First-principles data

Within PBEsol on HSE06 bands+SOC, ScGa2AlN4 in Cmmm (+3% biaxial strain in the (010) plane) (remark: doubtful) is found to have a mean mobility of electrons over crystal directions at 300 K of 448.2 cm2/V·s, a mean mobility of electrons parallel to the strained plane at T = 300 K of 440.0 cm2/V·s and a μe,⊥(300 K) along the strain-plane normal of 464.7 cm2/V·s.

Within PBEsol on HSE06 bands+SOC, monoclinic InSe in C2/m (+3.38% shear strain between [010] and [100]) is found to have a mean mobility of electrons over crystal directions at 300 K of 183.2 cm2/V·s and a hole mobility at 300 K averaged over x, y and z of 142.7 cm2/V·s. Experimentally, unstrained InSe (hexagonal) has an electron mobility of 900 cm²/(V s). Experimentally, unstrained InSe (phase not stated) has a hole mobility of 5 cm²/(V s).

Within PBEsol on HSE06 bands+SOC, tetragonal Al2GaP2As in I-4m2 is found to have a mean mobility of electrons over crystal directions at 300 K of 389.3 cm2/V·s, a 300 K electron mobility parallel to the basal plane of 401.6 cm2/V·s, an electron mobility parallel to c at 300 K of 364.8 cm2/V·s, a hole mobility at 300 K averaged over x, y and z of 179.9 cm2/V·s, a 300 K ab-plane hole mobility μh of 185.4 cm2/V·s and a μh along c at 300 K of 168.9 cm2/V·s.

CuPt-ordered Ga0.5Al0.5As in R3m (under biaxial strain of -1.5% in the (0001) plane) was studied in PBEsol on HSE06 bands+SOC, where its mean mobility of electrons over crystal directions at 300 K equals 420.2 cm2/V·s, its mean mobility of electrons parallel to the strained plane at T = 300 K equals 331.8 cm2/V·s, its μe,⊥(300 K) along the strain-plane normal equals 597.0 cm2/V·s, its hole mobility at 300 K averaged over x, y and z equals 476.6 cm2/V·s, its average hole mobility in the strained plane at 300 K equals 636.7 cm2/V·s and its out-of-plane hole mobility at 300 K (normal to the strain plane) equals 156.3 cm2/V·s.

Within PBEsol on HSE06 bands+SOC, tetragonal Zn2BeMgO4 in I-42m is found to have a mean mobility of electrons over crystal directions at 300 K of 206.0 cm2/V·s, a 300 K electron mobility parallel to the basal plane of 203.8 cm2/V·s and an electron mobility parallel to c at 300 K of 210.5 cm2/V·s.

Within PBEsol on HSE06 bands+SOC, AlBPSb in P3m1 (+1% biaxial strain in the (0001) plane) is found to have a mean mobility of electrons over crystal directions at 300 K of 596.4 cm2/V·s, a mean mobility of electrons parallel to the strained plane at T = 300 K of 558.9 cm2/V·s, a μe,⊥(300 K) along the strain-plane normal of 671.5 cm2/V·s, a hole mobility at 300 K averaged over x, y and z of 1180 cm2/V·s, an average hole mobility in the strained plane at 300 K of 1546 cm2/V·s and an out-of-plane hole mobility at 300 K (normal to the strain plane) of 447.8 cm2/V·s.

Within PBEsol on HSE06 bands+SOC, GaAlSeS in P3m1 (-3% biaxial strain in the (0001) plane) is found to have a mean mobility of electrons over crystal directions at 300 K of 61.22 cm2/V·s, a mean mobility of electrons parallel to the strained plane at T = 300 K of 57.06 cm2/V·s, a μe,⊥(300 K) along the strain-plane normal of 69.53 cm2/V·s, a hole mobility at 300 K averaged over x, y and z of 90.80 cm2/V·s, an average hole mobility in the strained plane at 300 K of 135.7 cm2/V·s and an out-of-plane hole mobility at 300 K (normal to the strain plane) of 1.083 cm2/V·s.

trigonal In2ScN3 in P3m1 (under biaxial strain of +2% in the (0001) plane) was studied in PBEsol on HSE06 bands+SOC, where its mean mobility of electrons over crystal directions at 300 K equals 1415 cm2/V·s, its mean mobility of electrons parallel to the strained plane at T = 300 K equals 1610 cm2/V·s, its μe,⊥(300 K) along the strain-plane normal equals 1024 cm2/V·s, its hole mobility at 300 K averaged over x, y and z equals 32.33 cm2/V·s, its average hole mobility in the strained plane at 300 K equals 46.67 cm2/V·s and its out-of-plane hole mobility at 300 K (normal to the strain plane) equals 3.650 cm2/V·s.